Calculated properties

## ordered Na₀.₅Li₀.₅BiTe₂ (space group Pmma), (2+2) SL
r2SCAN+rVV10 results
remark: doubtful: differences from other cells or methods may come from unequal k-meshes, smearings or other settings
average electron effective mass: 0.07 mₑ